Computed values

When solid Gd(hmds)(C5Me5)2 (molecular crystal, space group P-3, 6 formula units per primitive cell, hypothetical packing copied from the La analogue) is calculated with rev-vdW-DF2, the average Gd–N bond length is 2.285 Å, the average Gd–C bond length is 2.728 Å, the smallest intermolecular C–H separation is 2.58 Å, the shortest intermolecular hydrogen–hydrogen contact distance is 2.12 Å and the shortest intermolecular carbon–carbon contact distance is 3.45 Å.